Simulation summary

Calculations on AlBNP (R3m, rhombohedral) with PBEsol yield a density of 3.003 g/cm³, a mean distance to the nearest neighbour of 1.765 Å, a lattice constant a of 3.159 Å, a lattice constant c of 15.89 Å and a mean distance from the P site to its 3 nearest neighbours of 1.968 Å.
Calculations on ZnGeO2 (P4/nmm, tetragonal) (lattice parameters set to SnGeO2 values) with rev-vdW-DF2 yield a calculated band gap of 1.18 eV.
Calculations on a two-dimensional (2D) nanosheet of CuZnPCl (lattice parameters set to MnZnPCl values) with PBEsol yield a net magnetic moment of 0.16 μB per atom.
Calculations on SnSi3 (Fmm2, orthorhombic) (uniaxial [001] strain of +3%) with PET-MAD-S 1.6 (machine-learned potential) (remark: without LO-TO splitting) yield a highest zone-center phonon frequency of 459 cm⁻¹.
With PBEsol, we obtain for Mg4ZrSnO8 (P2/m, monoclinic) an elastic Debye temperature of 620.3 K.
Calculations on cubic perovskite caesium calcium bromide with PBEsol yield a calculated band gap of 4.40 eV.
Calculations on InGaAl2N4 (I-4, tetragonal) with PBE yield a calculated band gap of 1.95 eV.
Calculations on In3AlP4 (Pmmm, orthorhombic) with PBE yield a density of states within about 0.2 eV of the Fermi level of 0.317 states/eV per atom.
With rev-vdW-DF2, we obtain for Ga4TeSe3 (P3m1) a formation energy of -0.48 eV per atom.
Calculations on a sheet of Hf3S4Se2 (+1% uniaxial strain in its plane, at right angles to a shortest lattice vector, other dimensions held) with PBE0@PBE yield a calculated band gap of 2.49 eV.
Calculations on YScSi2O7 (C2, monoclinic) with MACE-MPA-0 (machine-learned potential) yield a shear modulus (Hill average) of 63.60 GPa, a Young's modulus (Hill average) of 165.9 GPa, a Poisson's ratio (Hill average) of 0.304, a longitudinal speed of sound in a polycrystal of 7.880 km/s, a transverse speed of sound in a polycrystal of 4.181 km/s and an elastic Debye temperature of 598.9 K.
Calculations on KBiO2 (R-3m, rhombohedral) (pressure: 2.5 GPa) with PBE+D3 yield a mean electron effective mass of 0.33 electron masses.
With MACE-MPA-0 (machine-learned potential), we obtain for SnMo3Se8 (Imm2, orthorhombic) (remark: doubtful: it includes the strain energy of another functional's geometry) a formation energy of -0.40 eV per atom.
Calculations on CdZn2Te3 (P3m1, trigonal) with PBE yield a mean electron effective mass of 0.07 electron masses.
With PET-MAD-S 1.6 (machine-learned potential), we obtain for Ti7Nb (Im-3m, cubic) a formation energy of 0.12 eV per atom.
With GFN1-xTB (tight binding), we obtain for GeSi2 (Cm, monoclinic) a volume of 22.7 Å³ per atom.
Calculations on δ-titanium mononitride with PBEsol yield an elastic constant C44 of 169.9 GPa, a Poisson's ratio (Hill average) of 0.228, a longitudinal speed of sound in a polycrystal of 10.14 km/s, a transverse speed of sound in a polycrystal of 6.017 km/s and an elastic Debye temperature of 943.6 K. When it is measured, the C44 is 163 GPa (cubic), the Poisson's ratio is 0.23 (298 K), the longitudinal speed of sound is 9.4 km/s (Brillouin scattering), the transverse speed of sound is 5.72 km/s (Brillouin scattering) and the Debye temperature is 650 K.
With r²SCAN, we obtain for Nb2Cr2CN (P4mm, tetragonal) (uniaxial [100] strain of -4.5%) a lattice constant c of 7.349 Å, a density of 7.915 g/cm³, a mean distance to the nearest neighbour of 2.073 Å, a shortest distance from C to its first shell of neighbours of 2.059 Å, a longest distance from C to its first shell of neighbours of 2.300 Å and a mean transverse strain of 1.212 %.
Calculations on a sheet of SnCuO2 (+3% uniaxial strain in its plane, at right angles to a shortest lattice vector) with PBE yield a work function of 5.19 eV.
Calculations on ScCuO2 (P3m1) with HSE06 yield a calculated band gap of 2.95 eV. When ScCuO2 (phase not stated) is measured, the optical gap is 3.3 eV.
With HSE06, we obtain for ZrVS4 (P-3m1, trigonal) a largest spin moment on one atom of 1.110 μB.
With MACE-MPA-0 (machine-learned potential), we obtain for HfTi3Si4 (P21/m, monoclinic) (P21/m atomic arrangement with 40% mixed pairs) a formation energy of -0.77 eV per atom.
Calculations on TaSbO5 (Pm, monoclinic) with PBEsol (remark: doubtful: it includes the strain energy of another functional's geometry) yield a formation energy of -2.06 eV per atom.
With PBEsol, we obtain for triiron aluminide (Fm-3m, cubic) (pressure: 2.5 GPa) a lowest optical phonon at the zone centre (negative if imaginary) of 220.5 cm⁻¹.